Calculated properties

| crystal | symmetry | case | lab value | theory | remark | result |
|---|---|---|---|---|---|---|
| NiAs-type IrSb | - | Pt(Ir) defect, 1 out of 24 | - | DFT (r2SCAN) | - | density of states within about 0.4 eV of the Fermi level 0.452 states/eV per atom |
| Al5PAsSb3 | R3m | Ge substituting for Al (next to 3 P and 1 Sb), 1 in 20 | - | DFT (PBEsol) | doubtful: the moment doesn't fit the electron count, so bands are partly filled on this k-mesh | calculated gap between filled and empty levels 0.000 eV |
| AlAg5 | - | (10-10)-oriented film, approximately 9 Å in thickness, {11-20}-oriented in the parent hexagonal frame, gold in place of the outermost silver | - | hybrid DFT (HSE06) | - | work function 4.84 eV |
| ordered Pb2SnS1.5Se1.5 | P1, #1 | In(Sn) defect (next to 2 S and 4 Se), 1 out of 4 | - | DFT (r2SCAN) | doubtful: it includes the strain energy of another functional's geometry | substitution energy 0.01 eV |
| antifluorite diberyllium carbide | - | - | Young's modulus 310 GPa (fiber or wire) | DFT (PBEsol) | - | hole mass (harmonic mean over directions) 0.295 m_e; shear modulus (Hill average) 236.9 GPa; Young's modulus (Hill average) 513.7 GPa; elastic constant C11 580.5 GPa; elastic constant C12 18.44 GPa; elastic constant C44 211.4 GPa |
| ordered ZnP0.5SbAs0.5 | Cc, #9 | - | - | SG4 | doubtful: it includes the strain energy of another functional's geometry | formation energy 0.10 eV per atom |
| Ba2SrPbO5 | P-42m | - | - | hybrid DFT (HSE06) | - | volume 20.2 Å³ per atom |
| monoclinic zinc tungsten oxide | - | Ga(W) defect, 1 out of 4 | - | DD-RSH-CAM | doubtful | calculated widest gap near the Fermi level 2.310 eV |
| V3S4 | P63/m | P substituting for S (4-fold site), 1 in 16 | - | hybrid DFT (HSE06) | - | density of states within about 0.4 eV of the Fermi level 0.277 states/eV per atom |
| In2Ni4Sr | I4/mcm, #140 | (101)-oriented surface, film thickness 8.3 Å | - | MACE-MPA-0 (machine-learned potential) | - | surface energy 1.05 J/m² |
| TaPdNiTe3 | P21/m | - | - | rVV10 | without LO-TO splitting | highest zone-center phonon 232 cm⁻¹ |
| PbSi2C3 | P3m1, #156 | neutral V(Si) defect (site 1 of 4), 36-atom cell, chemical potentials of the pure elements | - | vdW-DF-C09 | doubtful: it includes the strain energy of another functional's geometry | formation energy 1.92 eV |
| ZrMgN2 | I4_1/amd, #141 | (101)-oriented surface, film thickness 4.0 Å | - | DFT-LDA | - | surface energy 1.67 J/m² |
| IrPTe | Pca21 | - | - | evGW0@r2SCAN | - | calculated band gap 1.04 eV |
| AlInBP3 | Imm2, #44 | (010)-oriented surface, film thickness 9.2 Å | - | HSEsol | - | electron affinity 4.93 eV |
| NbTi3S8 | P-3m1, #164 | - | - | HSE06+D3(BJ) | - | density of states within about 0.4 eV of the Fermi level 0.229 states/eV per atom |
| Zn2Hg4Se3Te2S | Cm, #8 | - | - | Stillinger-Weber (force field) | - | bulk modulus 55 GPa |
| MnAgSe2 | P-3m1, #164 | - | - | DFT (PBEsol) | - | bulk modulus 76 GPa |
| VTiW2O8 | Imm2, #44 | (100)-oriented surface, film thickness 10.1 Å | - | hybrid DFT (HSE06) | doubtful | electron affinity 4.01 eV |
| Hf8C3N2 | C2/m, #12 | Se(C) defect (site 2 of 2), 1 out of 6 | - | TM | doubtful: it includes the strain energy of another functional's geometry | substitution energy 2.79 eV |
| TiGeO4 | - | (100)-oriented film, roughly 9 angstroms thick, using the ordered phase's crystallographic axes, outermost titanium atoms replaced by tin | - | hybrid DFT (HSE06) | - | calculated smallest direct gap 3.414 eV |
| mullite-type Al4Bi2O9 | - | - | - | hybrid DFT (HSE06) | - | calculated widest gap near the Fermi level 4.195 eV; calculated gap between filled and empty levels 4.195 eV |
| PbCuF6 | P-1, #2 | Ga(Cu) defect, 1 out of 4 | - | PET-OMat-S (machine-learned potential) | - | substitution energy -4.45 eV |
| Ga4Co2Fe | I4/mmm, #139 | - | - | DFT (PBEsol) | - | spin polarisation near the Fermi level -2.37 %; largest spin moment on one atom 0.507 μB |
| Co2FeB | Pna2_1, #33 | - | - | PBEsol+DMFT | - | largest lasting moment of a d shell in the paramagnet 1.369 μB; largest instantaneous moment of a d shell 2.140 μB; mass enhancement of the quasiparticles 2.263 |
| Rh6LaGe4 | P-6m2, #187 | Si(Ge) defect (9-fold site), 25% Si substitution | - | SCAN | - | density of states within about 0.4 eV of the Fermi level 0.359 states/eV per atom |
| RbLiTe | P4/nmm | - | - | DFT (r2SCAN) | - | shear modulus (Hill average) 11.10 GPa; Young's modulus (Hill average) 27.95 GPa; elastic constant C11 37.72 GPa; elastic constant C12 9.23 GPa; elastic constant C13 12.68 GPa; elastic constant C33 29.84 GPa |
| HgCd5S3Se3 | Cm, #8 | neutral S(i) defect, 36-site supercell | - | hybrid DFT (HSE06) | - | calculated widest gap near the Fermi level 1.312 eV; calculated gap between filled and empty levels 1.312 eV |
| platinum digermanide (PtGe2) | Fm-3m, #225 | (311)-oriented surface, film thickness 9.0 Å | - | TM | - | work function 4.72 eV |
| Hf5C4N | C2/m | Zr substituting for Hf (site 1 of 3), 1 in 15 | - | DFT (r2SCAN) | - | density of states within about 0.4 eV of the Fermi level 0.141 states/eV per atom |
| InAg2Sr2 | C2/c, #15 | (100)-oriented surface, film thickness 15.4 Å | - | hybrid DFT (HSE06) | - | density of states within about 0.2 eV of the Fermi level 0.491 states/eV per atom |
| CuPd2V | P4/mmm, #123 | (110)-oriented surface, film thickness 3.8 Å | - | DFT-LDA | doubtful: it includes the strain energy of another functional's geometry | surface energy 2.53 J/m² |